Computed values

N dopant at the O site of amorphous In-Zn-O with cation ratio In:Zn = 1:3, charge -1, as a nitride ion, with N bonded to Zn at 1.90 Å, Zn at 1.92 Å, Zn at 1.93 Å, In at 2.09 Å
functional: r²SCAN
remark: a learned potential made the glass; in a larger cell the conduction band may take its electrons
highest harmonic wavenumber of the defect's atoms, with the host held: 651 cm-1
Bader charge of that N: -1.53 e